Calculated properties

r2SCAN run on Pd7Ca3As4 in C2/m finished: ħω_p = 2.65 eV, root-mean-square Fermi velocity = 3.27 ×10⁵ m/s, product of electrical resistivity ρ and carrier mean free path λ = 25.1 ×10⁻¹⁶ Ω m², minimum plasma energy ħω_p = 2.12 eV, ωp,max = 3.30 eV, best-axis ρλ = 16.1 ×10⁻¹⁶ Ω m²
r2SCAN+U run on NpSrBr6 in R-3 finished: strontium electric field gradient (Vzz) = -0.011 ×10²¹ V/m², (Vxx − Vyy)/Vzz at the Sr site = 0.00, Sr NQCC (absolute value) = 0.079 MHz, highest nuclear quadrupole resonance frequency of strontium = 0.013 MHz, bromine electric field gradient (Vzz) = 13.9 ×10²¹ V/m², (Vxx − Vyy)/Vzz at the Br site = 0.34
r2SCAN run on Ti6Rh2Al in C2/m (remark: metallic, and in good metals electrons carry most of the heat) finished: bulk/shear modulus ratio = 2.28, longitudinal sound velocity = 6.01 km s⁻¹, shear sound velocity = 3.16 km s⁻¹, average sound speed v_avg = 3.54 km s⁻¹, Debye temperature = 420 K, theoretical minimum κL = 1.1 W m-1 K-1
HSE06 run on C8H12N8O5 in P-1 finished: theoretical E_gap = 4.25 eV
r2SCAN+U run on Hf4Cu3SrO12 in Im-3 finished: net magnetization = 0.00 μB per atom
r2SCAN run on V6C2N in P-31m finished: unscreened intraband plasma energy = 3.29 eV, minimum unscreened plasma energy over polarizations = 2.89 eV, lowest bulk plasmon energy = 13.56 eV, solar absorptance of an opaque sample = 41 %, daylight transmittance of a 10 nm film = 16 %, bandwidth of hyperbolic dispersion = 0.00 eV
r2SCAN run on RuCrTi2 in P4/mmm finished: titanium electric field gradient (Vzz) = -0.30 ×10²¹ V/m², (Vxx − Vyy)/Vzz at the Ti site = 0.00, Ti NQCC (absolute value) = 1.82 MHz, highest nuclear quadrupole resonance frequency of titanium = 0.389 MHz, chromium electric field gradient (Vzz) = 1.59 ×10²¹ V/m², (Vxx − Vyy)/Vzz at the Cr site = 0.00
r2SCAN run on Nb2RuSi2 in C2/m finished: Nb-4d N(EF) per eV per Nb atom = 0.59, Ru-4d N(EF) per eV per Ru atom = 0.48, Si-3p N(EF) per eV per Si atom = 0.086
r2SCAN run on SrNiPdSi2 in I-4m2 finished: modulus of rigidity = 50.8 GPa, tensile modulus = 129 GPa, Poisson's ratio ν = 0.27, crystal density = 5.84 g/cm^3, hydrostatic bulk modulus = 90.9 GPa, universal anisotropic index = 0.40
r2SCAN run on Ga2Rb2Si3O10 in C2 finished: ΔEf = -2.65 eV atom⁻¹
r2SCAN run on La8RuPd2C in P2/m finished: real permittivity ε′ at 633 nm = 0.77, imaginary part of the dielectric function at 633 nm = 15
r2SCAN run on Y2RuPt in P4/mmm finished: ΔEf = -0.82 eV atom⁻¹